monoclinic ZrO2 (P21/c), Cl on O's site next to a vacancy of O, charge 0, spin 1/2, on the O site with 3 Zr at a mean 2.09 Å and the O site with 3 Zr at a mean 2.09 Å, about C1 symmetry, nucleus: Zr with 7 O at 2.06 to 2.25 Å, 3.36 Å from the atom with the most spin / DFT-HSE06 (remark: hardly checked against measurements for such a metal; the orbital term is left out, and may be large; the isotropic part lacks core polarization) / Zr-91 spin-dipolar hyperfine constant A_dip (A∥ = A_iso + 2A_dip) 0.67 MHz
HfZrO4 (Pc), Sr on Hf's site next to a vacancy of O, polar orthorhombic phase, Hf and Zr in alternate (001) planes, charge +1, spin 1/2, on the O site with 2 Hf and 1 Zr at a mean 2.11 Å, about C1 symmetry, nucleus: Zr with 7 O at 2.06 to 2.29 Å, 2.09 Å from the atom with the most spin / DFT-HSE06 (remark: this charge is never the stable one; the isotropic part lacks core polarization) / Zr-91 spin-dipolar hyperfine constant A_dip (A∥ = A_iso + 2A_dip) 0.52 MHz